Computed values

W2Si [Fddd], (010) surface by PBEsol => surface energy 2.8 J/m²
Co2VSi [Fm-3m], (111) surface by r2SCAN => surface energy 2.7 J/m²
Ba7In3O2 [Cmmm], (100) surface by r2SCAN => surface energy 0.5 J/m²
Mn5Ga(11-2) surface [C2/m, monoclinic] by r2SCAN => surface energy 1.7 J/m²
Ca2Ga3(120) surface [Fdd2, orthorhombic] by r2SCAN => surface energy 0.9 J/m²
SmAuPb(11-23) surface [P63mc, hexagonal] by r2SCAN => surface energy 1.0 J/m²
ScHf3N4(101) surface [C2/m, monoclinic] by r2SCAN => surface energy 1.7 J/m²
alpha-Ti(11-20) surface [P63/mmc, hexagonal] by r2SCAN => surface energy 2.0 J/m² [experiment: Ti (P63/mmc): mean surface energy 1.7 J/m²]
SrSc2O4(130) surface [Cmcm, orthorhombic] by r2SCAN => surface energy 0.9 J/m²
SrMnSi2(150) surface [Cmcm, orthorhombic] by r2SCAN => surface energy 0.8 J/m²
ZnIn2GeO6(11-26) surface [R3, rhombohedral] by r2SCAN => surface energy 1.3 J/m²
Ti2Rh5Ga(041) surface [Pbam, orthorhombic] by r2SCAN => surface energy 2.3 J/m²
SrCoOS(11-21) surface [P63mc, hexagonal] by r2SCAN+rVV10 (remark: may be polar) => surface energy 1.0 J/m²
Ti6IrZn(201) surface [Pm-3, cubic] by r2SCAN => surface energy 2.1 J/m²
ZrTa2B4(017) surface [Immm, orthorhombic] by r2SCAN => surface energy 3.5 J/m²
CdZnSe2 [P-4m2], (112) surface by r2SCAN => surface energy 0.4 J/m²